Computed values

Compound; Symmetry; System; Functional; Remark; in-plane (⊥ c) lattice thermal conductivity at 300 K [W/(m·K)]; κ_L ∥ c at 300 K [W/(m·K)]
4H-SiC; P6₃mc, No. 186; germanium-on-carbon substitution, 4H polytype, C(h) site, q = 0, defect concentration 1×10²⁰ cm⁻³; HSE06 (partly with r2SCAN force constants) + T-matrix and Boltzmann transport; the same calculation in r2SCAN missed its lab check; 198; 176